Computed values

LDA on r2SCAN+rVV10 geometries predicts that a capacitor at V = 0 (film: wurtzite Al$_{0.67}$Sc$_{0.33}$N (0001), both electrodes: TiN (111) with Ti termination) (8 cation planes thick, ordered alloy with zigzag chains of the rarer cation, rock-salt TiN strained to fit the film, abrupt single-domain model, with 1 N removed and 1 O added for each outermost cation at its top interface, polarized away from the top interface) (remark: not checked against measurements; the electrode is strained by up to 5.6%; includes any change in the interface's reconstruction) has a ΔE relative to the stoichiometric interface, N$_{2}$ and O$_{2}$ references at 0 K, uncorrected of -1.88 eV per N replaced.
optB86b-vdW on r2SCAN geometries predicts that La at a substitutional site in hexagonal zirconium (Zr) (space group P6$_{3}$/mmc) (remark: not checked against measurements) has a heat of solution of La from bulk lanthanum of 0.70 eV.
r2SCAN on r2SCAN+rVV10 geometries predicts that an N atom (in C3H11AlN; bonded to 3 C and Al) of reacted AlH3(NMe3) (split into C3H11AlN (on Mo) and H (on Mo)) on adsorbate-free Mo(110) (areal coverage of 0.89 per square nanometer) (remark: other products may be lower) has a ground-state q$_{Bader}$(N) of -1.31 e.
DFT-PBEsol predicts that B randomly substituted for Si in cubic cobalt monosilicide (CoSi) (space group P2$_{1}$3) (starting from ferromagnetic order, with defects on 24% of silicon positions, or 12.0 out of 100 sites in the crystal) has a theoretical density of 6.90 g/cc and a volume change relative to the perfect crystal with the same number of lattice sites (uncertainty at least 0.5 percentage points) of -5.4 %.
PBEsol + non-self-consistent spin-orbit coupling on rescaled r2SCAN geometries gives cubic purple plague (AuAl$_{2}$) (space group Fm$\bar{3}$m) (remark: not checked against measurements) an area-normalized bulk ballistic conductance G$_{bal}$/A along [011] at 300 K of 0.666 ×10¹⁵ S/m².
DFT-r2SCAN gives a Zn atom (bonded to 5 O; to 4 O without the defect; 3.22 Å from the defect) at an O vacancy (charge 0; the missing O was bonded to 2 Ga and 1 Zn; nearest metals Zn at 1.5 Å, Ga at 1.9 Å, Ga at 2.4 Å, Ga at 2.9 Å and Zn at 3.2 Å) in amorphous GaZnO_x (Ga/Zn = 1/2) (remark: not checked against measurements; a learned potential made the glass; includes a lasting rearrangement of the glass; with the core hole its sign may differ) an initial-state zinc 1s core-electron binding energy minus its mean value in the film without defects of -0.20 eV and an initial-state Zn 1s core-level binding energy shift relative to the same atom in the defect-free structure of -0.15 eV.
ωB97M-V//ωB97X-D3(BJ) predicts that the gas-phase dissociative ionization e⁻ + TiH(iPr)3 → Ti(iPr)3⁺ (rearranged) + H + 2 e⁻ (remark: not checked against measurements) has a reaction threshold energy from thermochemistry at 0 K of 8.09 eV.
r2SCAN with HSE06 band edges predicts that Al-site Ir in YAG (YAG) (space group Ia$\bar{3}$d) (at the 16a Wyckoff position with 6 O nearest neighbours, average distance 1.92 Å) (remark: spin-orbit coupling matters here, and is left out; less sure for a partly filled d or f shell; the carriers may be the host's own; a charge may not be stable; the host's gap may be too narrow) has a (0/2-) thermodynamic transition level above the valence band edge of 5.75 eV and a (0/2-) thermodynamic transition level below the conduction band edge of 0.50 eV.
LAK on r2SCAN geometries gives heavily nitrogen-doped InP (F-43m, 1.2×10²¹ dopant atoms/cm³ on 6.25% of the phosphorus sites) (periodically arranged neutral impurities, cell dimensions from r2SCAN+rVV10 for the undoped crystal, no spin-orbit interaction) (remark: not checked against measurements) a VBM shift upon doping, with host-core alignment of -0.047 eV, a remaining spectral weight at the top of the valence band of 94 %, a N character of the VBM of 3.0 %, a doping-induced conduction band edge shift (aligned at the host cores) of -0.672 eV, a conduction-band-edge spectral weight after doping of 74 % and a fraction of the conduction band edge state on nitrogen of 6.0 %.
DD-PBE0 on HSE06 geometries predicts that Y on Ge's site next to Y on Ge's site in α-quartz GeO2 (space group P3121) (charge -1, spin 1/2, about C1 symmetry, nucleus: Ge with 4 O at 1.73 to 1.77 Å, 2.81 Å from the atom with the most spin) (remark: this charge is never the stable one) has a germanium-73 quadrupole coupling constant (QCC) of -24.8 MHz and a ∫(ρ↑ − ρ↓) dV over the atom's Voronoi cell of -0.003 electrons.
RPBE gives one adsorbed Ag atom on the bare (110) surface of RuO$_{2}$ (remark: the same calculation in r2SCAN+rVV10 missed its lab check on metal adatoms; the slab's magnetism may be an artefact) an adatom adsorption energy, E$_{ads}$ = E(slab+atom) − E(slab) − E(atom) of -1.008 eV.
ωB97X-D3(BJ) predicts that the transition state of the gas-phase oxidative addition RhCl3 + GeH4 → RhH(GeH3)Cl3 (singlet path) has a breaking Ge–H bond length of 1.74 Å, a breaking-bond Ge-H MBO of 0.34, a forming Rh–Ge bond length of 2.69 Å, a MBO of the forming Rh–Ge bond of 0.37, a forming Rh–H bond length of 1.59 Å and a MBO of the forming Rh–H bond of 0.61.